First-principles data

* zinc-blende BeS [F-43m]: DD-RSH-CAM calculated band gap by DD-RSH-CAM 4.70 eV [expt.: band gap 5.5 eV]